crystal, symmetry, functional, remark, result
TaTlO4, "Cmc21, orthorhombic", DFT-PBE, doubtful, directionally averaged hole effective mass (harmonic mean) 3.603 m_e
CdPbSeTe, "Amm2, orthorhombic", DFT-PBE, -, cell volume per atom 31.1 Å³ per atom